Calculated properties

Calculations on a surface Hf atom (bonded to 6 O, and to N of the adsorbate; 3.3 Å below the adsorbate-free surface's top heavy atom) beside intact adsorbed NF3 on amorphous HfO2 with 6.7 OH per nm² (coverage 0.84 per nm²) with PBEsol ΔSCF on r2SCAN+rVV10 geometries (remark: its lab check passed, but had no case like this; one small patch, and a learned potential made the glass; its calibration, in a metal, may not carry over; less sure for a transition metal in a compound) yield a core-level Hf 4f7/2 binding energy (from the vacuum level of the adsorbate-free surface, calibrated to one measured line) of 20.44 eV.
Calculations on a Hf atom (in HfI3; bonded to 3 I, and to O of the surface) of reacted HfI4 (split into HfI3 (on O) and I (on Si)) on amorphous SiO<sub>2</sub> with 4.1 Si-CH<sub>3</sub> groups/nm² (adsorption density 0.69 nm⁻²) with r2SCAN ΔSCF on r2SCAN+rVV10 geometries (remark: its lab check passed, but had no case like this; one small patch, and a learned potential made the glass; its calibration, in a metal, may not carry over; other products may be lower; less sure for a transition metal in a compound) yield a core-level Hf 4f7/2 binding energy (from the vacuum level of the adsorbate-free surface, calibrated to one measured line) of 22.12 eV.
Calculations on a Hf atom (in Cl2Hf; bonded to 2 Cl, and to 4 N of the surface) of the adsorbed product of the step N-H* + N-HfCl3* → (N)2HfCl2* + HCl (earlier: HfCl4 binds at N-H and loses Cl as HCl) on β-Si<sub>3</sub>N<sub>4</sub>(0001) slab terminated by 6.0 NH<sub>2</sub> and 6.0 NH per square nanometer of surface (adsorption density 0.67 nm⁻²) with HSE06 ΔSCF on r2SCAN+rVV10 geometries (remark: its lab check passed, but had no case like this; its calibration, in a metal, may not carry over; the product may have lower forms; less sure for a transition metal in a compound) yield a core-level Hf 4f7/2 binding energy (from the vacuum level of the adsorbate-free surface, calibrated to one measured line) of 20.07 eV.
Calculations on a Hf atom (bonded to 4 Cl, and to N of the surface) of intact adsorbed HfCl4 on bare cubic TaN(100), distorted (coverage 0.65 per nm²) with RPBE ΔSCF on r2SCAN+rVV10 geometries (remark: its lab check passed, but had no case like this; the thin slab distorts; the surface is metastable, as it has a lower form; the slab is probably too thin, so it may be 0.4 eV off; its calibration, in a metal, may not carry over; less sure for a transition metal in a compound) yield a core-level Hf 4f7/2 binding energy (from the Fermi level, calibrated to one measured line) of 15.52 eV.
With r2SCAN ΔSCF on r2SCAN+rVV10 geometries, we obtain for a Hf atom (bonded to 3 N and 5 C) of intact adsorbed HfCp(NMe2)3 on clean Cu(111) surface (adsorption density 0.67 nm⁻²) (remark: its lab check passed, but had no case like this; its calibration, in a metal, may not carry over; less sure for a transition metal in a compound) a core-level Hf 4f7/2 binding energy (from the Fermi level, calibrated to one measured line) of 16.20 eV.
With RPBE ΔSCF on r2SCAN+rVV10 geometries, we obtain for a Hf atom (in Cl3Hf; bonded to 3 Cl, and to O and Ru of the surface) of the adsorbed product of the step HfCl4 → HfCl3* + Cl* on Ru(0001), with a quarter layer of O in hcp hollows (2×2) (coverage 0.99 per nm²) (remark: its lab check passed, but had no case like this; its calibration, in a metal, may not carry over; the product may have lower forms; less sure for a transition metal in a compound) a core-level Hf 4f7/2 binding energy (from the Fermi level, calibrated to one measured line) of 15.49 eV.
With PBEsol ΔSCF on r2SCAN+rVV10 geometries, we obtain for a Hf atom (bonded to 4 O) of gaseous tetraethoxohafnium (Hf(OEt)4) (isolated gas-phase molecule) (remark: its lab check passed, but lacked some of these elements; its calibration, in a metal, may not carry over; less sure for a transition metal in a compound) a core-level Hf 4f7/2 binding energy (from the vacuum level, calibrated to one measured line) of 21.03 eV.